Simulation summary

compound	case	method	remark	result
amorphous InGaZnO_x (In/Ga/Zn molar ratio 2/3/1)	12 Zn atoms, quenched sample no. 7, free of defects	DFT (r2SCAN)	such values missed their lab check; a learned potential made the glass	⁶⁷Zn C_Q magnitude averaged over all sites 19.2 MHz; ⟨abs(C_Q)⟩ of ⁶⁷Zn over the 7 sites with 4 Zn–O bonds each 18.1 MHz; ⟨abs(C_Q)⟩ of ⁶⁷Zn over the 5 sites with 5 Zn–O bonds each 20.8 MHz
amorphous InGaZnO_x (In/Ga/Zn molar ratio 5/1/6)	36 Zn atoms, quenched sample no. 7, free of defects	HSE06 on r2SCAN geometries	such values missed their lab check; a learned potential made the glass	⁶⁷Zn C_Q magnitude averaged over all sites 21.1 MHz; ⟨abs(C_Q)⟩ of ⁶⁷Zn over the 27 sites with 4 Zn–O bonds each 21.7 MHz; ⟨abs(C_Q)⟩ of ⁶⁷Zn over the 8 sites with 5 Zn–O bonds each 18.8 MHz
amorphous InGaZnO_x (In/Ga/Zn molar ratio 2/1/2)	without defects	LAK on r2SCAN geometries	such values missed their lab check; a learned potential made the glass	highest average absolute ⁶⁷Zn quadrupole coupling constant C_Q of 7 quenched models 24.4 MHz; 1σ scatter of the mean quadrupole coupling constant magnitude C_Q of ⁶⁷Zn over 7 quenched samples 1.9 MHz; average magnitude of the ⁷¹Ga quadrupole coupling constant C_Q, mean of 7 quenched samples 16.5 MHz; average magnitude of the ⁷¹Ga quadrupole coupling constant C_Q, minimum of 7 quenched samples 15.6 MHz; average magnitude of the ⁷¹Ga quadrupole coupling constant C_Q, maximum of 7 quenched samples 18.5 MHz; 1σ spread in mean magnitude of C_Q for ⁷¹Ga between 7 independently quenched samples 1.0 MHz